Crystal	Symmetry	Case	Functional	Remark	Result
ZrPt$_5$Al(111)	P4/mmm	-	DFT (r2SCAN)	-	specific surface energy 2.09 J/m^2
ordered Ta$_{0.5}$Nb$_{0.5}$Re(110)	Fm$\bar{3}$m	-	DFT (r2SCAN)	-	specific surface energy 3.31 J/m^2
CsScTe$_2$	P6$_3$/mmc	-	hybrid DFT (HSE06)	-	theoretical band gap 1.58 eV
rhombohedral alite (Ca$_3$SiO$_5$)	-	-	an estimate of Ce³⁺'s light (r2SCAN+U ΔSCF and a learned potential's force constants, scaled to measurement)	-	est. Ce(III) 5d-to-4f transition energy in emission 2.53 eV
Ba7Sr6Hg(O2)14	P1	-	DFT (r2SCAN)	-	shear elastic modulus 36 GPa; Young's modulus 93 GPa
LuPdIn	P$\bar{6}$2m	-	DFT (r2SCAN)	-	formation energy -0.86 eV/atom
Pt$_4$AgSn$_5$(100)	Cmcm	-	DFT (r2SCAN)	-	specific surface energy 0.89 J/m^2
NaBiNi2Te2	P63/mmc	-	DFT (r2SCAN)	-	compression modulus 51 GPa
ordered Cd$_{0.875}$Zn$_{0.125}$Te	F$\bar{4}$3m	-	r2SCAN+rVV10	-	compression modulus 44 GPa
Hf$_2$ZrSe$_6$	P$\bar{3}$m1	wavelength: 1550	hybrid DFT (HSE06)	-	index of refraction at λ = 1550 nm (HSE06) 3.05; birefringence at 1550 nm from the HSE06 band structure 0.506
Cs$_{15}$CuPd$_8$I$_{16}$Cl$_{32}$	Cm	-	HSEsol	-	V/N 32.8 Å^3/atom
Ba4ZrAs4	P42/nmc	-	r2SCAN+rVV10	-	formation energy -1.36 eV/atom
NaIr3GaAl2	P4/nmm	-	r2SCAN+rVV10	-	shear elastic modulus 38 GPa; Young's modulus 100 GPa
Ca$_2$CrN$_3$	P$\bar{1}$	-	DFT (r2SCAN)	-	compression modulus 110 GPa
TiSi$_7$C$_8$(110)	F$\bar{4}$3m	-	HSE06, as a correction to r2SCAN+rVV10	from the mean of two faces 0.9 eV apart	IP_HSE06 6.42 eV; electron affinity (EA) from the HSE06 hybrid functional 3.68 eV
SrTh$_2$ON$_2$	I4/mmm	-	DFT (r2SCAN)	-	compression modulus 149 GPa
PdAu$_2$(031)	Immm	-	DFT (r2SCAN)	-	electron work function 5.24 eV
KNaBa$_2$B$_{12}$Se$_2$	C222$_1$	-	DFT (r2SCAN)	-	formation energy -0.65 eV/atom
ordered W$_{0.5}$Mo$_{0.5}$O$_3$(001)	P2$_1$/c	-	r2SCAN+rVV10	-	ionization energy (IE) calculated with a semilocal XC functional 8.74 eV; CBM depth below vacuum (semi-local functional) 7.33 eV
CuAu$_7$(SeO$_3$)$_8$	P$\bar{1}$	-	optB86b-vdW	-	calculated density 6.55 g/cm^3; E$_{hull}$ (compound itself excluded from the hull) 47 meV per atom
Ta$_5$Mo$_{10}$ZnGe$_5$C$_{12}$	P31m	-	DFT (r2SCAN)	-	V/N 12.5 Å^3/atom
Cs$_2$UO$_4$(001)	Pnma	-	r2SCAN+rVV10	-	IP 2.73 eV
YAu3	I4/mmm	(112) surface	DFT (r2SCAN)	-	specific surface energy 0.81 J/m^2
KSrCaYTe$_4$	P2/m	-	r2SCAN+rVV10	-	calculated density 4.58 g/cm^3; E$_{hull}$ (compound itself excluded from the hull) 11 meV per atom; cohesive energy E$_c$ 4.23 eV/atom